Calculated properties

r²SCAN predicts that a (10-12) slab of Zr4InN3 (space group P63/mmc, #194) has a specific surface energy of 1.94 J m⁻². r²SCAN gives a (110) slab of V3Bi2K3O12 (space group C2/c, #15) a specific surface energy of 0.44 J m⁻². r2SCAN+rVV10 gives a (0001) slab of InGeSe3 (space group P-31m, #162) a specific surface energy of 0.14 J m⁻². r²SCAN predicts that a (10-10) slab of MoTa6N7 (space group P31, #144) has a specific surface energy of 2.99 J m⁻². r²SCAN predicts that a (013) slab of IrMnHf2 (space group Amm2, #38) has a specific surface energy of 1.93 J m⁻². r²SCAN gives a (0001) slab of Mo7VPd4N6 (space group R3m, #160) a specific surface energy of 1.48 J m⁻². r²SCAN predicts that a (110) slab of Mo3Ta2Mg2N8 (space group Cmcm, #63) (remark: may be polar) has a specific surface energy of 2.68 J m⁻². r²SCAN gives a (100) slab of IrSiAs (space group Pmn21, #31) a specific surface energy of 1.62 J m⁻². r²SCAN predicts that a (1-10) slab of Zn2Co21Mn15 (space group P-1, #2) has a specific surface energy of 2.33 J m⁻². r²SCAN predicts that the (30-31) surface of TaIr7 (space group P-6m2) has a specific surface energy of 2.93 J m⁻². r2SCAN+rVV10 predicts that a (210) slab of RuMoV2 (space group Fm-3m, #225) has a specific surface energy of 3.69 J m⁻². r²SCAN predicts that a (111) slab of MgCu2-type W2Zr has a specific surface energy of 3.25 J m⁻². r2SCAN+rVV10 gives a (321) slab of TlSe-type GaInTe2 a specific surface energy of 0.35 J m⁻². r²SCAN predicts that a (01-13) slab of In2Ca3Te4 (space group P-3m1, #164) has a specific surface energy of 0.28 J m⁻². r²SCAN predicts that the (01-1) surface of CuV2O6 (space group P-1) has a specific surface energy of 0.44 J m⁻². r²SCAN gives a (0001) slab of B10O9N4 (space group P-62m, #189) (another cut) a specific surface energy of 0.05 J m⁻².